Zr4CoPd in P4/mcc by r²SCAN+rVV10 → heat of formation -0.35 eV/atom
La8SbPTe6 in C2/m by rMS-RPBEl (remark: doubtful: it includes the strain energy of another functional's geometry) → heat of formation -1.61 eV/atom